Calculated properties

We ran hybrid DFT (HSE06) on a Ti interstitial (Ti_i) in ferroelectric orthorhombic zirconia (remark: a lower state may be missing; this method missed its lab check on levels) and found that its no-phonon line energy for hole trapping by the defect in charge state +3 is 2.77 eV, its Franck–Condon shift for hole capture at charge +3 is 1.32 eV, its mean phonon energy ħω for hole capture at q = +3 is 66 meV, its classical barrier height Eb for nonradiative h⁺ capture at q = +3 is 0.40 eV, its peak photon energy emitted if hole capture by the +3 charge state is radiative is 1.45 eV and its PL band width W(300 K) for hole capture by the +3 state is 0.75 eV.
We ran DLPNO-CCSD(T)/CBS//B3LYP-D4 plus ωB97M-V/SMD solvation on the aqueous cleavage of the Si-Sn bond of SiF3-SnH3 (a cluster model of SiGeSn) by HF (3 further explicit waters, etchant at 1 mol/L, associative path) (remark: this method missed its lab check) and found that its G(reactant complex) − G(separated reactants) at 25 °C is 33.3 kJ/mol, its Gibbs free energy of the first transition state (Si-F bond formation and 2 H transfers) relative to the separated reactants at 25 °C is 45.8 kJ/mol, its G_rel of the 1st intermediate (adduct, T = 25 °C, referenced to separated reactants) is 14.1 kJ/mol, its G(TS2) − G(separated reactants) for the Si–Sn bond-breaking step at 25 °C is 64.0 kJ/mol, its second-intermediate free energy referenced to the free reactants (bond broken, entering group bonded to the centre, 25 °C) is 48.8 kJ/mol and its Gibbs free energy of intermediate 3 (bond cleaved, new group on the central atom) relative to the separated reactants at 25 °C is 46.9 kJ/mol.
When an isolated pair of neutral Mg and Sb atoms (lowest electronic state found, relative to the separate atoms) is calculated with scalar-relativistic MP2 (remark: not checked against measurements), the E_int at R = 1.2 Å is 46.43 eV, the E_int at R = 1.3 Å is 32.16 eV, the E_int at R = 1.4 Å is 22.76 eV, the E_int at R = 1.5 Å is 16.35 eV, the E_int at R = 1.6 Å is 11.68 eV and the E_int at R = 1.8 Å is 5.707 eV.
When dissociative electron attachment to gas-phase Y(NH2)3 forming NH2⁻ and Y(NH2)2 is calculated with ωB97M-V//ωB97X-D3(BJ) (remark: not checked against measurements), the thermodynamic energy threshold E_thr at 0 K is 3.58 eV.
We ran transition-state theory on rev-vdW-DF2//r2SCAN+rVV10 on the reaction RuO4 → RuO3* + O* at a full inhibitor layer of acetic acid (bound by AcOH → C2H3O2* + ½ H2; 7.6 per nm²), less one molecule per cell, on bare Ru(0001) surface (1.57 nm² slab cell, gas phase at 10 Pa) (remark: not checked against measurements; its electronic state is in doubt; the product can fall back, so it assumes a further step that takes 1 s; with estimated vibrations) and found that its log10 of the net rate per site in s⁻¹ at 150 °C, ignoring competing reactions is -3.9, its log10 of the net rate per site in s⁻¹ at 250 °C, ignoring competing reactions is -3.1 and its log10 of the net rate per site in s⁻¹ at 350 °C, ignoring competing reactions is -2.5.
We ran HSE06-D3(BJ)//r2SCAN+rVV10 on a full inhibitor layer of (dimethylamino)trimethylsilane (bound by SiMe3(NMe2) + H* → SiC3H9* + C2H7N) on hydroxylated rutile SnO2(110), with 4.7 terminal OH and 4.7 bridging OH per nm² (1.29 nm² cell, 2.3 molecules per nm²) (remark: r2SCAN+rVV10 missed its lab check on layers' densities and losses; this layer may not form) and found that its mean reaction energy per molecule is -0.95 eV and its adsorption reaction energy of the weakest-bound molecule in the layer (negative = exothermic) is -1.01 eV.
We ran RPBE//r2SCAN+rVV10 on the reaction O-H* + SiMe3Cl + H2O → O-SiMe3* + HCl + H2O (first ligand exchange) on α-cristobalite SiO2(101) surface with a single-silanol density of 4.9 nm⁻² (1.63 nm² supercell) (remark: not checked against measurements) and found that its coadsorption energy Eco-ads of both molecules before they react, negative if bound is -0.21 eV, its E(separated products) − E(separated reactants) is 0.18 eV, its energy of reaction from isolated reactants to isolated products, at the best site identified is 0.18 eV, its reaction energy from separated reactants to adsorbed products, before desorption is 0.18 eV and its E_des (both gaseous products together) is -0.01 eV.
We ran hybrid DFT (HSE06) on a N interstitial (N_i) in zinc-blende indium arsenide (chemical potentials referenced to the elemental phases) (remark: a lower state may be missing; not checked against measurements) and found that its defect formation enthalpy with the Fermi energy at midgap is 3.28 eV, its stable charge state q at midgap EF is 1 e, its formation energy in the +1 charge state with the Fermi level at the valence band maximum is 3.07 eV and its formation energy in the 0 charge state with the Fermi level at the valence band maximum is 3.34 eV.
We ran hybrid DFT (HSE06) on Pca21-phase ZrO2 with Si on 6.25% of cation sites, the Si dopants taking adjacent cation planes normal to the polar phase's c axis in succession (fully relaxed Zr30Si2O64 supercell) (remark: not checked against measurements) and found that its unit-cell dimension a is 5.315 Å, its lattice parameter b is 5.033 Å and its lattice constant c is 5.067 Å.
When the reaction H2(g) + Br* → H* + HBr(g) (exchange with a surface group; the two bonds swap partners) at a surface Si atom on bromine-covered silicon (111) surface (1.15 nm² supercell) is calculated with HSE06-D3(BJ)//r2SCAN+rVV10 with a CCSD(T) cluster correction (remark: not checked against measurements), the E(separated products) − E(separated reactants) is 0.75 eV, the reaction energy from separated reactants to adsorbed products, before desorption is 0.48 eV and the energy needed to release the adsorbed product into the gas phase is 0.27 eV.
When a Ga atom (bonded to 4 O at 1.83 to 1.89 Å) in amorphous InGaZnO4 (cooled at 3 K/ps) (defect-free, quenched sample 2) is calculated with r2SCAN with semicore states (remark: such values missed their lab check; a learned potential made the glass), the gallium-71 quadrupolar coupling C_Q is -6.9 MHz.
We ran r2SCAN+rVV10 on Bi substituting for Pb at the head-to-tail 90° (101) domain wall in tetragonal PbTiO3 (defect charge +1, position (0, 0, 0) in the cell of the nonpolar reference structure, wall area per defect 89 Å²) and found that its smallest Bi bond length, most stable domain-wall configuration is 2.26 Å, its Bader partial charge of the bismuth atom at its most favorable site at the domain wall is 1.96 e, its shortest bismuth bond in the energetically preferred domain is 2.26 Å and its net atomic charge of Bi from Bader analysis, preferred domain is 1.97 e.